Compound, Symmetry, Functional, Result
PdSnSe4, P2/m, PBEsol+DMFT, largest long-lived d-shell local moment in the paramagnetic state 0.011 μ_B; highest instantaneous on-site magnetic moment of the d electrons 0.958 μ_B; quasi-particle mass in units of the bare band mass 1.022
GaCo₂Ir, "F4̄3m, No. 216", PBEsol+DMFT, largest long-lived d-shell local moment in the paramagnetic state 1.752 μ_B; highest instantaneous on-site magnetic moment of the d electrons 1.963 μ_B